Simulation summary

At the r2SCAN level, a Cd substitutional on Si in alpha-quartz SiO<sub>2</sub> (P3<sub>2</sub>21) shows a Bader charge of the Cd atom in charge state -2 of 1.33 e.
At the r2SCAN level, a Cd substitutional on Si in zinc-blende GeSi (remark: this charge state isn't settled) shows a Bader charge of the Cd atom in charge state 0 of 0.15 e.
At the r2SCAN+rVV10 level, a top Cd atom (originally bonded to 7 F) carrying 1 CH3 (the surface has 1 F fewer) on CdF2(111) (1.50 nm² cell) (remark: a state may be metastable) shows a Bader charge q of the cadmium atom of 1.24 e, an overall QTAIM (Bader) charge of the ligands of -0.40 e, a displacement of the Cd atom away from the surface of 0.20 Å, a minimum Cd-surface bond length of 2.28 Å and a number of remaining Cd–surface bonds of 5.
According to r2SCAN, Cd on C's site in 3C-SiC (F-43m) has a Bader charge of the Cd atom in charge state +4 of 0.02 e and a Bader charge of the Cd atom in charge state +3 of -0.01 e.
According to r2SCAN, Cd on Zr's site in ZrO2 (P42/nmc) has a Bader charge of the Cd atom in charge state 0 of 1.37 e and a Bader charge of the Cd atom in charge state -2 of 1.37 e.